r²SCAN gives ordered TiS1.25Se0.75 (space group P3m1, No. 156) (P3m1 ordering, 25% unlike pairs) a mean density of states in a window of roughly ±0.4 eV centred on E_F of 0.281 states/eV per atom. GFN1-xTB (tight binding) predicts that C4 Si3 Ta1 (space group P3m1, No. 156) has a mean density of states in a window of roughly ±0.4 eV centred on E_F of 0.308 states/eV per atom. rSCAN predicts that C14 TiMn2 (-0.75% (0001) biaxial strain) has a mean density of states in a window of roughly ±0.4 eV centred on E_F of 1.200 states/eV per atom. DFT-LDA gives ZrWTi2O8 (zirconium tungsten titanium oxide) (space group Pmmm, No. 47) (remark: doubtful) a mean density of states in a window of roughly ±0.4 eV centred on E_F of 0.453 states/eV per atom.